[r2SCAN on r2SCAN+rVV10 geometries] hydroxylated monoclinic ZrO2 (001) facet with 7.5 μ-OH groups per nm², Zr atom (in C9H24N3Zr; bonded to 3 N, and to 3 O of the surface) of the adsorbed product of the step O-H* + Zr(NEtMe)4 → O-Zr(NEtMe)3* + HNEtMe, coverage 0.93 per nm² (remark: the product may have lower forms): ground-state q_Bader(Zr) = 2.50 e, Bader charge on Zr in the core-hole state, including the charge of the hole = 2.45 e, gain in QTAIM electron population of the adsorbate due to the core hole (exaggerates the charge transfer) = 0.31
[DFT (r2SCAN)] ordered Hf0.5Zr0.5O2 in Pc, no. 7, defect pair of substitutional La on the Hf site and a missing O atom, polar orthorhombic phase, Hf and Zr in alternate (001) planes, charge +1, on the O site with 2 Hf at 2.04 to 2.13 Å and 1 Zr at 2.17 Å: Bader partial charge q on one zirconium atom lying 3.9 Å from the defect center = 2.68 e, 3-atom average of the O net atomic charge (Bader) at 4.8 Å from the defect center = -1.33 e, Bader partial charge q on one zirconium atom lying 5.3 Å from the defect center = 2.67 e
[DFT (r2SCAN)] substitutional Zr on the W site in amorphous Ru46W28N26, mean over sites (remark: a learned potential made the glass): net Bader charge of Zr = 1.89 e, Bader volume of Zr = 11.7 Å³, magnetic moment of Zr = 0 Bohr magnetons, nearest-neighbour distance from Zr = 2.12 angstrom
[DFT (r2SCAN)] hexagonal La2O3 in P-3m1, no. 164, defect pair of substitutional Ge on the La site and substitutional Zr on the La site, charge -2, atom: Zr with 5 O at 2.02 to 2.18 Å, part of the defect: Zr Bader charge q (ground state) = 2.53 e